Calculated properties

formula  symmetry  theory  calculated band gap [eV]
ordered TiSi$_{0.5}$Ge$_{0.5}$O$_4$  Immm, orthorhombic  DFT (r2SCAN)  1.62